DFT results

Q: What does DFT (r2SCAN) give for Ni on Ge's site in rutile GeO2 (space group P42/mnm)?
A: The nearest-neighbor Ni-O distance (charge state 0) is 1.87 angstrom, the displacement of Ni from the lattice site in charge state 0 is 0.00 angstrom, the nearest-neighbor Ni-O distance (charge state -1) is 1.88 angstrom, the displacement of Ni from the lattice site in charge state -1 is 0.00 angstrom, the nearest-neighbor Ni-O distance (charge state -2) is 1.97 angstrom and the displacement of Ni from the lattice site in charge state -2 is 0.00 angstrom.

Task: estimate the DFT (r2SCAN) result for Ni on Si's site in ZrSiO4 (space group I41/amd) (remark: this charge state isn't settled).
Answer: nearest-neighbor Ni-O distance (charge state 0) 1.74 angstrom and displacement of Ni from the lattice site in charge state 0 0.00 angstrom